O hopping along O-Ge(for Si⁴⁺)-CH2(for O) in amorphous SiO2 with an oxygen vacancy (around 125: Si-O-Si 158° and 127°) at -1.0% strain
functional: PET-MAD (a learned potential)
reaction energy of the hop: -3.09 eV
energy barrier for the hop: 1.13 eV